Calculated properties

Compound & Space group & Theory & Magnetic moment per atom [μ_B/atom] \\
\hline
Sr$_{7}$Cu$_{16}$MgO$_{24}$ & No. 8 & r2SCAN+U & 0.00 \\